Simulation summary

MnPdTe2 (P-3m1), -0.5% uniaxial strain along [0001]
functional: GGA-PBEsol
magnetic moment: 0.87 μB per atom